Formula	Symmetry	Functional	Result
Hf3B3C	Cmcm	r2SCAN	mean atoms-in-molecules (AIM) basin volume for Hf 12.1 Å^3; mean atoms-in-molecules (AIM) basin volume for B 10.2 Å^3; mean atoms-in-molecules (AIM) basin volume for C 14.1 Å^3
Sr2Rh12Ge7	P-6	r2SCAN	mean atoms-in-molecules (AIM) basin volume for Sr 16.4 Å^3; mean atoms-in-molecules (AIM) basin volume for Rh 17.2 Å^3; mean atoms-in-molecules (AIM) basin volume for Ge 13.8 Å^3
ScPdPtGa	F-43m	r2SCAN	mean atoms-in-molecules (AIM) basin volume for Sc 9.6 Å^3; mean atoms-in-molecules (AIM) basin volume for Pd 18.4 Å^3; mean atoms-in-molecules (AIM) basin volume for Pt 22.4 Å^3; mean atoms-in-molecules (AIM) basin volume for Ga 13.4 Å^3
Pd4Cu	I4/mmm	r2SCAN	mean atoms-in-molecules (AIM) basin volume for Pd 15.1 Å^3; mean atoms-in-molecules (AIM) basin volume for Cu 10.9 Å^3
Nb4AuAl	Cmmm	r2SCAN	mean atoms-in-molecules (AIM) basin volume for Nb 16.8 Å^3; mean atoms-in-molecules (AIM) basin volume for Au 24.9 Å^3; mean atoms-in-molecules (AIM) basin volume for Al 12.2 Å^3
C4H12F2Ga2N2O8P2	P-1	r2SCAN+rVV10	mean atoms-in-molecules (AIM) basin volume for F 15.5 Å^3
Rb3La2AcSe6	C2/m	r2SCAN+rVV10	mean atoms-in-molecules (AIM) basin volume for Rb 29.4 Å^3; mean atoms-in-molecules (AIM) basin volume for La 22.6 Å^3; mean atoms-in-molecules (AIM) basin volume for Ac 26.1 Å^3; mean atoms-in-molecules (AIM) basin volume for Se 42.2 Å^3
Ni15ZnSn4	P4/mmm	r2SCAN	mean atoms-in-molecules (AIM) basin volume for Ni 11.7 Å^3; mean atoms-in-molecules (AIM) basin volume for Zn 10.6 Å^3; mean atoms-in-molecules (AIM) basin volume for Sn 14.7 Å^3
La2ScSnO	P4/mmm	r2SCAN	mean atoms-in-molecules (AIM) basin volume for La 24.5 Å^3; mean atoms-in-molecules (AIM) basin volume for Sc 15.8 Å^3; mean atoms-in-molecules (AIM) basin volume for Sn 40.4 Å^3; mean atoms-in-molecules (AIM) basin volume for O 12.9 Å^3
CrHfN2	R-3m	r2SCAN	mean atoms-in-molecules (AIM) basin volume for Cr 8.3 Å^3; mean atoms-in-molecules (AIM) basin volume for Hf 10.3 Å^3; mean atoms-in-molecules (AIM) basin volume for N 11.1 Å^3
KSrLaBr6	P-31c	r2SCAN+rVV10	mean atoms-in-molecules (AIM) basin volume for K 22.6 Å^3; mean atoms-in-molecules (AIM) basin volume for Sr 19.6 Å^3; mean atoms-in-molecules (AIM) basin volume for La 21.7 Å^3; mean atoms-in-molecules (AIM) basin volume for Br 45.7 Å^3
Mo2FeCo3	P63/mmc	r2SCAN	mean atoms-in-molecules (AIM) basin volume for Mo 14.9 Å^3; mean atoms-in-molecules (AIM) basin volume for Fe 10.8 Å^3; mean atoms-in-molecules (AIM) basin volume for Co 11.3 Å^3
YScMg2	Fm-3m	r2SCAN	mean atoms-in-molecules (AIM) basin volume for Y 23.1 Å^3; mean atoms-in-molecules (AIM) basin volume for Sc 19.2 Å^3; mean atoms-in-molecules (AIM) basin volume for Mg 29.7 Å^3
Fr2NaPuCl6	Fm-3m	r2SCAN+U	mean atoms-in-molecules (AIM) basin volume for Fr 44.4 Å^3; mean atoms-in-molecules (AIM) basin volume for Na 9.0 Å^3; mean atoms-in-molecules (AIM) basin volume for Pu 20.0 Å^3; mean atoms-in-molecules (AIM) basin volume for Cl 35.1 Å^3
Mg2Rh5PtB2	P4/mbm	r2SCAN	mean atoms-in-molecules (AIM) basin volume for Mg 5.5 Å^3; mean atoms-in-molecules (AIM) basin volume for Rh 17.9 Å^3; mean atoms-in-molecules (AIM) basin volume for Pt 17.7 Å^3; mean atoms-in-molecules (AIM) basin volume for B 7.0 Å^3
Y2MgHf	P4/mmm	r2SCAN	mean atoms-in-molecules (AIM) basin volume for Y 21.7 Å^3; mean atoms-in-molecules (AIM) basin volume for Mg 29.9 Å^3; mean atoms-in-molecules (AIM) basin volume for Hf 36.5 Å^3